Calculated properties

When Cl-covered Pt(110) at a coverage of 2.3 Cl atoms/nm², starting from the clean surface (0.87 nm² cell) is calculated with r²SCAN+rVV10 (remark: from a provisional projection; its electronic state is in doubt; r2SCAN+rVV10's magnetism here may be an artefact), the average back-bond ICOHP to Pt before surface modification (bonds that stay intact, surface Pt that receives 1 added Cl) is -1.25 eV and the ICOHP_avg,after of retained Pt–Pt back bonds for surface Pt coordinated by 1 added Cl is -1.15 eV.